According to r2SCAN+rVV10, MgSbO2Cl [P2_1/m, monoclinic] has a mean atomic volume of 16.0 Å³ per atom.